ωB97M-V without VV10//ωB97X-D3(BJ) predicts that gaseous MoO2Cl(OtBu) (name: (tert-butoxo)chlorodioxomolybdenum) (remark: not checked against measurements) has an electronic contribution to the mean static polarizability of 16.6 Å3.
ωB97M-V without VV10//ωB97X-D3(BJ) gives gaseous GaMe2(Me-amd) (name: (N,N'-dimethylacetamidinato)dimethylgallium) (remark: not checked against measurements) an electronic contribution to the mean static polarizability of 17.9 Å3.
ωB97M-V without VV10//ωB97X-D3(BJ) predicts that gaseous CuClBr (name: bromochlorocopper) (remark: not checked against measurements) has an electronic contribution to the mean static polarizability of 12.5 Å3.
ωB97M-V without VV10//ωB97X-D3(BJ) gives gaseous ReO3Cl (name: chlorotrioxorhenium) (remark: not checked against measurements) an electronic contribution to the mean static polarizability of 8.77 Å3.
ωB97M-V without VV10//ωB97X-D3(BJ) gives gaseous InH3(PMe3) (name: trihydrido(trimethylphosphine)indium) (remark: not checked against measurements) an electronic contribution to the mean static polarizability of 16.5 Å3.
ωB97M-V without VV10//ωB97X-D3(BJ) gives gaseous InH(OtBu) (name: (tert-butoxo)hydridoindium) (remark: not checked against measurements) an electronic contribution to the mean static polarizability of 15.1 Å3.
ωB97M-V without VV10//ωB97X-D3(BJ) predicts that gaseous MoH2Cl (name: chlorodihydridomolybdenum) (remark: not checked against measurements) has an electronic contribution to the mean static polarizability of 9.13 Å3.
ωB97M-V without VV10//ωB97X-D3(BJ) gives gaseous MoCpMe2 (name: (cyclopentadienyl)dimethylmolybdenum) (remark: not checked against measurements; a ground state's spin is unsure) an electronic contribution to the mean static polarizability of 18.2 Å3.